First-principles data

PET-OMat-S (machine-learned potential) run on tetragonal ordered Cd0.25Zn0.75Se in #115, Sb-for-Se substitution (next to 4 Zn), 1-in-16 replacement finished: substitutional energy = 2.15 eV
rVV10 run on CdAt2 in R-3m, sheet, 1 layer finished: E_vac − E_CBM = 4.14 eV
SevenNet-0 (machine-learned potential) run on trigonal ZnCu2Sc3 in #164, neutral Cu vacancy (site 3 of 3), 36-atom host supercell, chemical potentials taken from the elemental phases finished: ΔEf = 1.03 eV
DFT-HSE06 run on tetragonal ordered W0.5Mo0.5GeSi in #123, (110) face, 6.9 Å thick film (remark: doubtful: it includes the strain energy of another functional's geometry) finished: surface energy = 2.32 J m⁻²